First-principles data

Within r2SCAN+rVV10, the reaction [C2H3O2]* + Hf(OiPr)4 → OiPr* + [C2H3O2]Hf(OiPr)3 (Hf(OiPr)4 = tetraisopropoxohafnium) at a full inhibitor layer of acetic acid (bound by AcOH + NH2* → C2H3O2* + NH3; 4.3 per nm²) on amorphous Si3N4 surface with 4.3 NH2 nm⁻² and 4.3 NH nm⁻² (1.16 nm² cell) (remark: not checked against measurements; its edge-sharing tetrahedra may be unusually reactive; one patch of a glass that a learned potential made; the slab has a lower form) is found to have a transition-state energy relative to the separated reactants of 1.29 eV, a ΔE, separated reactants → adsorbed products of -0.17 eV and a reaction energy including product desorption, relative to the separated reactants of -0.42 eV. Within HSE06, F interstitial in amorphous In-Ga-Zn-O (In:Ga:Zn = 1:3:2) (at a site where it rests at charge -1 as a fluoride ion, with F bonded to Ga at 1.98 Å, In at 2.37 Å, Fermi level at the conduction band minimum, against ½F2) (remark: a learned potential made the glass; not checked against measurements; one site in one model) is found to have a ΔEf (charge -1) of -2.94 eV. A surface Hf atom (bonded to 6 O, and to Cl of the adsorbate; 3.2 Å below the adsorbate-free surface's top heavy atom) beside reacted SiCl4 (split into Cl3Si (on O) and Cl (on Hf)) on a-HfO2 (6.7 OH/nm²) (coverage 0.84 per nm²) was studied in HSE06 ΔSCF on r2SCAN+rVV10 geometries (remark: its lab check passed, but had no case like this; one small patch, and a learned potential made the glass; its calibration, in a metal, may not carry over; other products may be lower; less sure for a transition metal in a compound), where its Hf 4f7/2 XPS peak position on a binding-energy scale zeroed at the adsorbate-free surface's vacuum level and calibrated with one measured line equals 20.85 eV. antipolar orthorhombic Pbca ZrO2 with 4.69% uncompensated O vacancies on the O sites (stress-free, Zr32O61 cell) was studied in HSE06 on r2SCAN+rVV10 geometries (remark: not checked against measurements), where its ΔE_HOMO relative to the polar Pca2_1 phase, aligned at the anions equals 0.15 eV and its conduction band minimum relative to that of the polar Pca21 phase (aligned at the anions) equals -0.15 eV. Within r2SCAN-D4//PBE0-D3(BJ), the gas-phase reaction LaCl3(PMe3) → LaCl3 + PMe3 (remark: not checked against measurements) is found to have an enthalpy of bond dissociation at 298 K of 115.0 kJ/mol. Within optB88-vdW//rev-vdW-DF2, the reaction SiI2* → SiI* + I* on Si-terminated tetragonal MoSi2(112) (remark: the same calculation in rev-vdW-DF2 missed its lab check) is found to have an apparent activation barrier, referenced to the gas-phase reactant of -2.31 eV. Within r²SCAN, O-deficient site (V_O) with added H close to the a-Al2O3/a-InGa3Zn2O8 interface (2.0 Å into the amorphous Al2O3 from interface 1) (remark: one site in one model; includes a wider rearrangement of the stack; an unsure charge correction; a lower structure may be missing; the passivant doesn't stay bonded at the defect; not checked against measurements) is found to have a passivation reaction energy referenced to H2 molecules, with the Fermi level at mid-gap of amorphous InGa3Zn2O8 (negative = exothermic) of -2.26 eV. the reaction CNC(CH2)NC* → CH2CNC* + CN* on Ru(0001) precovered with 9.8 O per nm² (1.02 nm² cell) was studied in RPBE//rev-vdW-DF2 (remark: not checked against measurements), where its ΔE_rxn (species adsorbed separately) equals 1.83 eV. Within transition-state theory on optB88-vdW//r2SCAN+rVV10, Mo(CO)6 adsorbed on a full inhibitor layer of trimethoxy(propyl)silane (bound by Si(nPr)(OMe)3 + H* → SiC5H13O2* + CH4O; 2.8 per nm²), less one molecule per cell, on a-SiO2 (4.1 OH/nm²) (1.45 nm² cell) (remark: not checked against measurements; one patch of a glass that a learned potential made; the slab has a lower form; with estimated vibrations) is found to have an Arrhenius parameter Ea of molecular desorption at 250 °C of 0.81 eV, a log10 of the molecular desorption rate constant in s⁻¹ at 150 °C of 6.7, a log10 of the molecular desorption rate constant in s⁻¹ at 250 °C of 8.6 and a log10 of the molecular desorption rate constant in s⁻¹ at 350 °C of 9.8. Within r2SCAN + Landauer transport, P substituting for Co at the Σ5 (310)[001] symmetric tilt grain boundary in fluorite CoSi2 (1.12 solute atoms per nm²) (remark: this method missed its lab check on pure metals' clean boundaries; a lower structure may exist; may not be converged) is found to have a change in specific resistance relative to the clean grain boundary of 0.33 fΩ m², an area-specific resistance of 2.68 fΩ m², a mean electron reflectivity of 68.1 % and a Landauer–Büttiker conductance per unit area of 0.2539 ×10¹⁵ S/m². Within RPBE on r2SCAN geometries, dissolved Ti in W2C (P-31m) (rich limits set by the pure elements or spontaneous vacancies, ignoring other compounds) (remark: not checked against measurements) is found to have an equilibrium Ea for interstitial diffusion from the ground-state site, W-rich of 7.37 eV and an equilibrium Ea for interstitial diffusion from the ground-state site, C-rich of 7.42 eV. phenol adsorbed on fluorinated α-Al2O3(0001), with 15.3 bridging F per nm² (coverage 0.73 per nm², intact) was studied in ωB97M-V//r2SCAN+rVV10 (remark: not checked against measurements), where its adsorption energy, defined as E(adsorbate/surface) − E(surface) − E(free adsorbate) equals -0.50 eV. the gas-phase reaction e + Ta(O)H2 → Ta(O)H + H⁺ + 2e was studied in CCSD(T)//ωB97X-D3(BJ) (remark: not checked against measurements; some of this molecule's thresholds have a large triples correction; a ground state's spin is unsure), where its thermochemical threshold Eth(0 K) equals 16.90 eV. Within transition-state theory on r2SCAN+rVV10, MoCl5 adsorbed on a full inhibitor layer of butylphosphonic acid (bound by BuPO3H2 + H* → PC4H10O3* + H2; 5.1 per nm²) on Si(100)-(2×1):H with one H per dimer atom (1.18 nm² cell) (remark: not checked against measurements; with estimated vibrations) is found to have an Arrhenius parameter Ea of molecular desorption at 400 °C of 0.60 eV, a log10 of the prefactor of molecular desorption in s⁻¹ at 400 °C of 16.5, a log10 of the molecular desorption rate constant in s⁻¹ at 250 °C of 10.7, a log10 of the molecular desorption rate constant in s⁻¹ at 400 °C of 12.1 and a log10 of the molecular desorption rate constant in s⁻¹ at 550 °C of 12.9. Al on Si's site in 3C-SiC (F-43m) (with the pure elements as reservoirs) was studied in HSE06 (remark: not checked against measurements), where its defect formation enthalpy with the Fermi energy at midgap equals 1.35 eV, its stable charge state q at midgap EF equals -1 e and its formation energy (charge -1, Fermi level at VBM) equals 2.46 eV. Within r2SCAN-D4//ωB97X-D3(BJ), CoCl2(NH3) → CoCl(NH3) + Cl (gas phase) (remark: not checked against measurements) is found to have a ΔE_diss(0 K) of 3.64 eV. Within LDA, a (110) superlattice of rutile TiO2 and HfO2 (1 and 3 cation planes in turn, stress-free, space group Pm, the ideal rutile cell's axes a ≤ b) (remark: not checked against measurements; the cell is polar, so this may be a frozen ferroelectric's response; undoped rutile TiO2 comes out much too soft) is found to have an ionic contribution to the polarization based on formal charges of 9.4 μC/cm². Within RPBE on PBEsol geometries, interstitial F at the 1/2⟨110⟩ edge dislocation in cubic Al (Fm-3m) (Burgers vector 1/2⟨110⟩, line along ⟨112⟩, glide plane (111), one defect per 9.8 Å of line) (remark: the same calculation in r2SCAN missed its lab check) is found to have a defect–dislocation binding energy, positive for attraction of 0.67 eV. The reaction H2S(g) → SH* + H* (dissociative adsorption) at two atoms of one trimer (bare As and bare As) on clean InAs (111)B substrate with the (2×2) surface structure (1.92 nm² cell) was studied in transition-state theory on HSE06-D3(BJ)//r2SCAN+rVV10 (remark: r2SCAN+rVV10 missed its lab check on barriers), where its log10(rate/s⁻¹) per free site from the gas at 1 Torr, 400 °C equals -7.9, its log10(rate/s⁻¹) per free site from the gas at 1 Torr, 550 °C equals -5.9, its log10(rate/s⁻¹) per free site from the gas at 1 Torr, 700 °C equals -4.5, its log10(k/s⁻¹) from the adsorbed state at 400 °C equals -0.9, its log10(k/s⁻¹) from the adsorbed state at 550 °C equals 1.4 and its log10(k/s⁻¹) from the adsorbed state at 700 °C equals 2.9. A Ga atom (bonded to 4 O at 1.82 to 1.88 Å) in amorphous InGaZnO4 of low density (5.53 g/cm³) (defect-free, quenched sample 6) was studied in LAK on r2SCAN geometries (remark: such values missed their lab check; a learned potential made the glass), where its ⁷¹Ga quadrupolar coupling constant C_Q equals -15.4 MHz. Within r2SCAN+rVV10//rev-vdW-DF2, Si(CH3)2 on Al-terminated θ-CuAl2(001) (remark: the same calculation in rev-vdW-DF2 missed its lab check) is found to have a formation energy w.r.t. CH4(g) + SiH4(g) + H2(g) of 0.02 eV. Within DD-r2SCAN, the Sc_Ga defect in hexagonal GaN (in its lowest form at each charge) (remark: not checked against measurements) is found to have a relaxation volume ΔV_rel of the 0 charge state of 5.7 Å^3, a strain derivative of the formation energy in charge state 0 under tensile biaxial strain in the (001) plane of -143 meV/% and a ∂E_form/∂ε for [100] uniaxial loading with free lateral relaxation, tensile strain positive, charge 0 of -48 meV/%. Within harmonic transition-state theory on rev-vdW-DF2, the decomposition Pt(CH3)2(CO)2* → Pt(CH2)(CH3)(CO)2* + H* over Si-terminated PtSi(011), indexed with b < a < c (remark: this method missed its lab check on barriers; the barrier may be too low, as DFT didn't follow the whole path; it probably has a faster way to split) is found to have a base-10 logarithm of the forward reaction rate constant in s⁻¹ at 200 °C of 6.0, a base-10 logarithm of the forward reaction rate constant in s⁻¹ at 300 °C of 7.0, a base-10 logarithm of the forward reaction rate constant in s⁻¹ at 400 °C of 7.8, a lg(k_rev/s⁻¹) at 300 °C, site-normalised, unit coverages of -0.7 and a log10 of the reactive sticking coefficient at 300 °C of -0.1. Within r2SCAN+rVV10, polar orthorhombic ZrO2 whose cation sites are 6.25% Gd and 3.12% Ge, with 1.56% of the O sites vacant to compensate (stress-free, one quasi-random Zr29Gd2GeO63 cell, single domain, axis 1 the long one and 3 along the polarization as counted from fluorite) (remark: not checked against measurements) is found to have an elastic constant C11 of 324 GPa, an elastic constant C22 of 377 GPa, an elastic constant C33 of 377 GPa, an elastic constant C23 of 129 GPa, an elastic constant C13 of 110 GPa and an elastic constant C12 of 135 GPa. Within r2SCAN+rVV10, initially bare Au(100), after adsorbing 0.7 Br per nm² (1.34 nm² cell) is found to have a Q_Bader (mean) of added Br bound to 2 Au of -0.32 e and a d_Br-Au (avg.), added Br bound to 2 Au of 2.599 Å. the gas-phase dissociation Ru(PhEt)(cod) → Ru(cod) + PhEt (PhEt: ethylbenzene, cod: 1,5-cyclooctadiene) was studied in ωB97M-V//ωB97X-D3(BJ) (remark: not checked against measurements), where its ΔE_diss(0 K) equals 2.64 eV. Within rev-vdW-DF2, MoCl5* on Cl-precovered Mo(110), 5.3 Cl nm⁻² (1.12 nm² cell) (remark: the layer rearranges into a higher form than its reference, and a lower one may exist; it may split as it lands) is found to have a net atoms-in-molecules (AIM) charge of the adsorbate of -1.50 e, a Δφ on adsorption of 0.95 eV and a harmonic ν_max of the adsorbate of 326 1/cm. the neutral complex [Ta(H2PO4)2(OH)3(H2O)] in water (octahedral, singlet, ligand bound by 2 phosphoryl O, protonated at phosphoryl O ×4; ligand, in any protonation state: phosphate) was studied in B3LYP-D4/C-PCM with no outer waters, where its shortest bond length from Ta to the ligand's phosphoryl O equals 2.033 Å, its longest bond length from Ta to the ligand's phosphoryl O equals 2.055 Å, its shortest tantalum–hydroxide bond length equals 1.894 Å, its longest Ta–OH bond length equals 1.918 Å and its d(Ta–OH2) equals 2.309 Å. Within optB88-vdW//r2SCAN+rVV10, the reaction C3H9OSi* + H2O → C3H10OSi + OH* at a full inhibitor layer of (dimethylamino)trimethylsilane (bound by SiMe3(NMe2) + H* → SiC3H9* + C2H7N; 2.8 per nm²) on Cu2O(100) slab with 5.6 bridge-bonded OH per nm² (native Cu oxide model) (1.43 nm² cell) (remark: r2SCAN+rVV10 missed its lab check on layers' densities and losses; the gaseous product is hardly bound there) is found to have a ΔE, separated reactants → adsorbed products of 0.43 eV. the reaction CHC(CF3)O* → CHC(CF2)O* + F* on Cu(111) was studied in harmonic transition-state theory on rev-vdW-DF2 (remark: this method missed its lab check on barriers), where its base-10 logarithm of the forward reaction rate constant in s⁻¹ at 200 °C equals 2.9, its base-10 logarithm of the forward reaction rate constant in s⁻¹ at 300 °C equals 4.6, its base-10 logarithm of the forward reaction rate constant in s⁻¹ at 400 °C equals 5.9 and its lg(k_rev/s⁻¹) at 300 °C, site-normalised, unit coverages equals 10.9. Within ωB97X-D3(BJ), gaseous PhCHO⁻ (doublet, anion of: benzaldehyde) is found to have a Hirshfeld charge on O of -0.42 e, a minimum Hirshfeld charge on a single CH group of -0.13 e, a most positive Hirshfeld charge on a single CH group of -0.04 e, a Hirshfeld charge q of the C atom without C–H bonds of -0.11 e, a Hirshfeld spin population on the O atom of 0.23 and a min. Hirshfeld spin on one CH group of -0.02. V_O at the 180° (010) domain wall in orthorhombic Pca2_1 Hf0.5Zr0.5O2 (with the tetragonal pattern reversed and the polar layers in register, which is locally Pbca, cations ordered in planes that alternate along c, at +1% biaxial strain across the polar axis, charge +2, defect at (0.25, 0.75, 0.25) of the non-polar parent's cell, 3-fold O site, one defect per 53 Å² of wall) was studied in PBEsol on r2SCAN+rVV10 geometries (remark: not checked against measurements; uncorrected for its images' field, which can attract the wall), where its energy of attraction between the defect and the domain wall (negative if they repel) equals -0.001 eV and its magnitude of ΔE between the domains on either side of the wall equals 0.000 eV.